| compound | case | method | average distance from silver to the coordinated amino nitrogen [angstrom] | mean Ag–O(water) bond distance [angstrom] | no. of H-bonds donated to outer H₂O | n$_{HB}$ accepted from outer-shell waters |
|---|---|---|---|---|---|---|
| [Ag(C$_2$H$_8$N$_2$)(H$_2$O)$_2$]⁺(aq) | roughly tetrahedral, singlet, ligand bound by 2 amine N; ligand, in any protonation state: ethylenediamine | B3LYP-D4/C-PCM with 12 explicit outer waters | 2.377 | 2.441 | 6 | 2 |